hybrid DFT (HSE06) gives the magnesium–magnesium complex (MgB–MgB) in cubic boron nitride (BN) (F-43m, cubic) (charge -1, spin 1/2, about C2v symmetry, nucleus: B with 4 N at 1.51 to 1.58 Å, 2.95 Å from the atom with the most spin, mean of 4 alike) (remark: in a test radical the isotropic part was over 25% off the all-electron value) an isotropic ¹¹B hyperfine coupling constant of -4.19 MHz and an A_dip(¹¹B) (A∥ = A_iso + 2A_dip) of 0.63 MHz.